Computed values

[r2SCAN+U shifted to the HSE06 gap] NaMoF6 (space group C2/m): refractive index at 589 nm in a direction 47° from the a axis = 1.53, refractive index (589 nm, 12° from c) = 1.54, refractive index along the b axis at 589 nm = 1.55
[r2SCAN+rVV10 shifted to the HSE06 gap] ZnPbCl₄ (space group I4₁/amd): n(E ⊥ c) at 589 nm = 1.96, real part of the refractive index for E ∥ c at 589 nm = 1.97
[r2SCAN shifted to the HSE06 gap] TmZn3P3 (space group P63/mmc): n(E ⊥ c) at 589 nm = 3.89, real part of the refractive index for E ∥ c at 589 nm = 3.92
[r2SCAN+rVV10 shifted to the HSE06 gap] VAuO₄ (space group Cc): refractive index along the b axis at 589 nm = 2.06, refractive index (589 nm, 30° from c) = 2.18, refractive index at 589 nm in a direction 13° from the a axis = 2.71